bare TiN(100), reaction MoO2Cl2 → MoO2Cl* + Cl* at a full inhibitor layer of butanoic acid (bound by nPrCOOH → C4H7O2* + ½ H2; 5.6 per nm²), 1.78 nm² cell, gas at 10 Pa
functional: transition-state theory on optB88-vdW//r²SCAN+rVV10
remark: not checked against measurements; from a constrained structure, not a true saddle; its electronic state is in doubt; the adsorbed precursor is ionized, so this holds only at about one per cell; the final products' energy is unknown; with estimated vibrations
log10 of net reaction events per site per second at 250 °C, disregarding competing reactions: -25.9
log10 of net reaction events per site per second at 400 °C, disregarding competing reactions: -20.6
log10 of net reaction events per site per second at 550 °C, disregarding competing reactions: -17.2

clean tungsten (110) surface, reaction [C4H9S]* + Hf(NMe2)4 → NMe2* + [C4H9S]Hf(NMe2)3 (Hf(NMe2)4 = tetrakis(dimethylamido)hafnium) at a full inhibitor layer of butanethiol (bound by BuSH → C4H9S* + ½ H2; 6.1 per nm²), 1.48 nm² cell, gas at 10 Pa
functional: transition-state theory on r²SCAN+rVV10
remark: not checked against measurements; an inhibitor lifts off the surface, over an unknown barrier; from a constrained structure, not a true saddle; the final products' energy is unknown; with estimated vibrations
log10 of net reaction events per site per second at 150 °C, disregarding competing reactions: -99.9
log10 of net reaction events per site per second at 250 °C, disregarding competing reactions: -82.1
log10 of net reaction events per site per second at 350 °C, disregarding competing reactions: -70.0

amorphous SiO2 with 4.1 OH per 100 Å² of surface, reaction O-H* + Ru(EtCp)2 → O-Ru(EtCp)* + EtCpH (Ru(EtCp)2 = bis(ethylcyclopentadienyl)ruthenium) at a full inhibitor layer of (dimethylamino)dimethyl(3,3,3-trifluoropropyl)silane (bound by SiMe2(C2H4CF3)(NMe2) + H* → SiC5H10F3* + C2H7N; 2.1 per nm²), less one molecule per cell,, 1.45 nm² cell, gas at 10 Pa
functional: transition-state theory on rev-vdW-DF2//r²SCAN+rVV10
remark: not checked against measurements; from a constrained structure, not a true saddle; one patch of a glass that a learned potential made; the slab has a lower form; with estimated vibrations
log10 of net reaction events per site per second at 150 °C, disregarding competing reactions: -21.9
log10 of net reaction events per site per second at 250 °C, disregarding competing reactions: -18.4
log10 of net reaction events per site per second at 350 °C, disregarding competing reactions: -15.9

amorphous HfO2 with 6.7 OH per 100 Å² of surface, reaction O-H* + HfCp(NMe2)3 → O-Hf(C5H5)(NMe2)2* + HNMe2 (HfCp(NMe2)3 = (cyclopentadienyl)tris(dimethylamido)hafnium) at a full inhibitor layer of octylphosphonic acid (bound by OctPO3H2 + OH* → PC8H17O3* + H* + H2O; 5.0 per nm²), less one molecule per cell,, 1.19 nm² cell, gas at 10 Pa
functional: transition-state theory on ωB97M-V//r²SCAN+rVV10
remark: not checked against measurements; from a constrained structure, not a true saddle; one patch of a glass that a learned potential made; the final products' energy is unknown; the reference layer relaxed to a lower form; with estimated vibrations
log10 of net reaction events per site per second at 150 °C, disregarding competing reactions: -84.6
log10 of net reaction events per site per second at 250 °C, disregarding competing reactions: -69.8
log10 of net reaction events per site per second at 350 °C, disregarding competing reactions: -59.8

clean ruthenium (0001) surface, reaction RuO4 → RuO3* + O* at a full inhibitor layer of ethanethiol (bound by EtSH → C2H5S* + ½ H2; 6.3 per nm²), 1.57 nm² cell, gas at 10 Pa
functional: transition-state theory on r²SCAN+rVV10
remark: not checked against measurements; each molecule is taken to wait as the bound ion; from a constrained structure, not a true saddle; the adsorbed precursor is ionized, so this holds only at about one per cell; the inhibitors move aside, over an unknown barrier; the rate leaves out the wait in a deeper state, so may be far too fast; the top may be a constrained point on the way into the layer; with estimated vibrations
log10 of net reaction events per site per second at 150 °C, disregarding competing reactions: -0.4
log10 of net reaction events per site per second at 250 °C, disregarding competing reactions: 1.8
log10 of net reaction events per site per second at 350 °C, disregarding competing reactions: 2.8

amorphous Si3N4, surface groups: 4.3 NH2/nm² + 4.3 NH/nm², reaction N-H* + Hf(NMe2)4 → N-Hf(NMe2)3* + HNMe2 (Hf(NMe2)4 = tetrakis(dimethylamido)hafnium) at a full inhibitor layer of phenol (bound by phenol → C6H5O* + H*; 1.7 per nm²), 1.16 nm² cell, gas at 10 Pa
functional: transition-state theory on r²SCAN+rVV10
remark: not checked against measurements; its edge-sharing tetrahedra may be unusually reactive; one patch of a glass that a learned potential made; the slab has a lower form; with estimated vibrations
log10 of net reaction events per site per second at 150 °C, disregarding competing reactions: -1.4
log10 of net reaction events per site per second at 250 °C, disregarding competing reactions: -2.1
log10 of net reaction events per site per second at 350 °C, disregarding competing reactions: -2.5

a-Al2O3/O-Ru(EtCp)* with 7.2 OH nm⁻², formed via O-H* + Ru(EtCp)(NC4H4) → O-Ru(EtCp)* + pyrrole, reaction Ru(EtCp)* + H2 → RuH(EtCp)* + H* (with that H on an atom that held the fragment), 1.11 nm² cell, gas at 10 Pa
functional: transition-state theory on optB88-vdW//r²SCAN+rVV10
remark: not checked against measurements; one patch of a glass that a learned potential made; the precursor's own reaction is doubtful; the product can fall back, so it assumes a further step that takes 1 s; the reference surface relaxed to a lower form; the slab has a lower form
log10 of net reaction events per site per second at 150 °C, disregarding competing reactions: -21.1
log10 of net reaction events per site per second at 250 °C, disregarding competing reactions: -19.1
log10 of net reaction events per site per second at 350 °C, disregarding competing reactions: -17.8
log10 of net reaction events per site per second at 450 °C, disregarding competing reactions: -16.8

bare Cu(111), reaction Ru(EtCp)2 → Ru(EtCp)* + EtCp* (Ru(EtCp)2 = bis(ethylcyclopentadienyl)ruthenium) at a full inhibitor layer of 1,3-diisopropylimidazol-2-ylidene (bound by IiPr → IiPr*; 1.3 per nm²), 1.48 nm² cell, gas at 10 Pa
functional: transition-state theory on r²SCAN+rVV10
remark: not checked against measurements; the product can fall back, so it assumes a further step that takes 1 s; with estimated vibrations
log10 of net reaction events per site per second at 150 °C, disregarding competing reactions: -30.5
log10 of net reaction events per site per second at 250 °C, disregarding competing reactions: -27.1
log10 of net reaction events per site per second at 350 °C, disregarding competing reactions: -24.8